According to DFT (r2SCAN), Li7TaO6 (R3) has a Frohlich mass (hole) of 2.3 m_e and a Frohlich mass (electron) of 4.5 m_e.
At the DFT (r2SCAN) level, K2PdBr4 (P4/mmm) shows a Frohlich mass (hole) of 3.8 m_e and a Frohlich mass (electron) of 0.94 m_e.
At the DFT (r2SCAN) level, monoclinic As3 Mg2 P1 Si2 (C2) shows a Frohlich mass (hole) of 0.36 m_e and a Frohlich mass (electron) of 0.35 m_e.
According to DFT (r2SCAN), ScAl3N4 (Cm) has a Frohlich mass (hole) of 4.9 m_e and a Frohlich mass (electron) of 0.34 m_e.
According to DFT (r2SCAN), monoclinic Cu2 Ga2 S3 Te1 (C2) has a Frohlich mass (hole) of 0.56 m_e and a Frohlich mass (electron) of 0.15 m_e.
According to DFT (r2SCAN), chalcopyrite CuAlS2 has a Frohlich mass (hole) of 1.3 m_e and a Frohlich mass (electron) of 0.38 m_e.
According to DFT (r2SCAN), BaCuScTe3 (Cmcm) has a Frohlich mass (hole) of 0.36 m_e and a Frohlich mass (electron) of 0.63 m_e.
At the DFT (r2SCAN) level, orthorhombic S4 Sn1 Sr2 (Ama2) shows a Frohlich mass (hole) of 1.9 m_e and a Frohlich mass (electron) of 0.51 m_e.
At the DFT (r2SCAN) level, rhombohedral O12 W1 Y6 (R-3) shows a Frohlich mass (hole) of 3.7 m_e and a Frohlich mass (electron) of 9.2 m_e.
According to DFT (r2SCAN), monoclinic Ir1 Sb2 (P21/c) has a Frohlich mass (hole) of 0.32 m_e and a Frohlich mass (electron) of 0.93 m_e.
According to DFT (r2SCAN), half-Heusler TiPtSn has a Frohlich mass (hole) of 1.4 m_e and a Frohlich mass (electron) of 0.69 m_e.
At the DFT (r2SCAN) level, monoclinic Cu2 S2 Si1 Te2 Zn1 (C2) shows a Frohlich mass (hole) of 0.91 m_e and a Frohlich mass (electron) of 0.17 m_e.
According to DFT (r2SCAN), Zn2SeS (P3m1) has a Frohlich mass (hole) of 0.74 m_e and a Frohlich mass (electron) of 0.17 m_e.
According to DFT (r2SCAN), tetragonal Be1 Hg3 S4 (I-42m) has a Frohlich mass (hole) of 0.51 m_e and a Frohlich mass (electron) of 0.11 m_e.
At the DFT (r2SCAN) level, rhombohedral YOF (R-3m) shows a Frohlich mass (hole) of 4.0 m_e and a Frohlich mass (electron) of 1.9 m_e.
According to DFT (r2SCAN), monoclinic Bi1 Er1 Se3 (P21/m) has a Frohlich mass (hole) of 0.74 m_e and a Frohlich mass (electron) of 0.79 m_e.
According to DFT (r2SCAN), rhombohedral Al1 Ga1 Sb2 (R3m) has a Frohlich mass (hole) of 0.35 m_e and a Frohlich mass (electron) of 0.065 m_e.
At the DFT (r2SCAN) level, Ga7AlAs8 (F-43m) shows a Frohlich mass (hole) of 0.40 m_e and a Frohlich mass (electron) of 0.062 m_e.
At the DFT (r2SCAN) level, orthorhombic As2 Ca1 Sr1 Zn1 (Cmc21) shows a Frohlich mass (hole) of 0.48 m_e and a Frohlich mass (electron) of 0.40 m_e.
At the DFT (r2SCAN) level, hexagonal Cu1 Ge1 S7 Y3 (P63) shows a Frohlich mass (hole) of 1.1 m_e and a Frohlich mass (electron) of 0.74 m_e.
According to DFT (r2SCAN), tetragonal As2 Cd1 (I4122) has a Frohlich mass (hole) of 0.22 m_e and a Frohlich mass (electron) of 0.26 m_e.
At the DFT (r2SCAN) level, triclinic Na1 P2 S6 Y1 (P-1) shows a Frohlich mass (hole) of 2.0 m_e and a Frohlich mass (electron) of 1.2 m_e.
According to DFT (r2SCAN), ceria (CeO2) (Fm-3m) has a Frohlich mass (hole) of 1.5 m_e and a Frohlich mass (electron) of 5.6 m_e.
At the DFT (r2SCAN) level, RaGaSiH (P3m1) shows a Frohlich mass (hole) of 0.81 m_e and a Frohlich mass (electron) of 0.51 m_e.